DFT results

At the HSE03 level, a neutral Se vacancy (site 1 of 5) in NbW3Se5Te3 (space group Cm) (24-atom cell) shows a N(E) within ~0.4 eV of EF of 0.247 states/eV per atom.
According to DFT-PBEsol, the (010) surface of CsRbIn2O2 (space group Cm) (7.1 Å film) (remark: doubtful: the cells may differ in a second way, such as a distortion that only some of them made, so their differences needn't come from the stated change) has a surface formation energy of 0.25 J/m².
According to r2SCAN+D3(BJ)-ATM, V_S⁰ (site 2 of 5) in W₃Ta₂S₅Se₅ (space group Cm, no. 8) (30-atom cell, chemical potentials of the pure elements) has a defect formation enthalpy ΔHf of 3.54 eV.
At the DFT-PBEsol level, WCoGe (space group Pnma) shows a theoretical electronic band gap of 0.00 eV.